Calculated properties

SiH(NMe2)3 adsorbed on fluorinated bixbyite In2O3(111), with 3.4 bridging F per nm², coverage 0.56 per nm², reacted: split into SiC6H18N3F (with F from the surface, unbound) and H (on O), 1 Si-H bond opened by rev-vdW-DF2//r²SCAN+rVV10 (remark: not checked against measurements; electrons probably enter the slab's conduction band, so it's sensitive to the cell and method; other products may be lower) => reactive adsorption energy from the gas (negative if exothermic) -2.39 eV
Cl₂ on aminated m-HfO₂(001) with 3.8 nm⁻² of bridging NH₂ and 3.8 nm⁻² of bridging OH, coverage 0.95 per nm², reacted: split into Cl (on Hf) and Cl (on N), 1 Cl-Cl bond opened by RPBE-D3//r²SCAN+rVV10 (remark: not checked against measurements; the surface is metastable, as it has a lower form; other products may be lower) => reactive adsorption energy from the gas (negative if exothermic) -1.09 eV